Computed values

Q: What does r2SCAN give for Sn2NiCa [#63]?
A: The maximum phonon frequency ω_max at the Gamma point (no NAC) is 244 cm^-1, the frequency of the lowest-lying optical mode is 39 cm^-1 and the r.m.s. frequency √⟨ω²⟩ of the vibrational modes is 143.8 cm^-1.

Task: estimate the r2SCAN result for Sc2PdAl [Fm-3m].
Answer: modulus of elasticity in shear 33 GPa and Young's modulus 90 GPa